First-principles data

At the DFT (r2SCAN) level, LaHfCu10 (space group Pmmm) shows a n(Cu 3d) per atom summed over filled states of 9.7 and a centroid of the occupied Cu 3d PDOS (EF = 0) of -3.28 eV.
At the DFT (r2SCAN) level, La2PdZn2 intermetallic (space group C2/m) shows a n(La 5d) per atom summed over filled states of 2.5, a centroid of the occupied La 5d PDOS (EF = 0) of -1.73 eV, a n(La 4f) per atom summed over filled states of 0.2, a centroid of the occupied La 4f PDOS (EF = 0) of -1.45 eV, a n(Pd 4d) per atom summed over filled states of 9.3 and a centroid of the occupied Pd 4d PDOS (EF = 0) of -3.24 eV.
At the DFT (r2SCAN) level, Li2ScIO6 (space group R3) shows a n(Sc 3d) per atom summed over filled states of 1.2, an occupied Sc 3d band centre relative to the VBM of -2.74 eV, a n(I 5p) per atom summed over filled states of 1.4, an occupied I 5p band centre relative to the VBM of -5.89 eV, a n(O 2p) per atom summed over filled states of 5.0 and an occupied O 2p band centre relative to the VBM of -2.01 eV.
At the DFT (r2SCAN) level, ZnCaOSe (space group Cmc2_1) shows a n(Zn 3d) per atom summed over filled states of 9.9, an occupied Zn 3d band centre relative to the VBM of -5.75 eV, a n(O 2p) per atom summed over filled states of 5.4, an occupied O 2p band centre relative to the VBM of -2.74 eV, a n(Se 4p) per atom summed over filled states of 5.3 and an occupied Se 4p band centre relative to the VBM of -1.84 eV.